DFT results

Formula & Symmetry & System & Theory & Result \\
\hline
Zn4TeSe3 & No. 215 & - & PBE0@PBE & theoretical widest band gap in the vicinity of the Fermi level 2.676 eV; theoretical energy of the lowest unoccupied state relative to the highest occupied state 2.676 eV \\
Al2SeS & P-6m2 & P substituting for Se, 1 in 18 & HSE06@PBE & theoretical widest band gap in the vicinity of the Fermi level 1.072 eV; theoretical energy of the lowest unoccupied state relative to the highest occupied state 0.498 eV; total spin magnetic moment of the cell 1 Bohr magnetons; maximum site-projected spin moment 0.134 Bohr magnetons \\